{"compound": "the gas-phase dissociative electron attachment e⁻ + MgH(OMe) → Mg(OMe) + H⁻", "method": "PBE0-D3(BJ)//ωB97X-D3(BJ)", "remark": "not checked against measurements", "minimum energy thermochemically required for the reaction at 0 K [eV]": 2.20}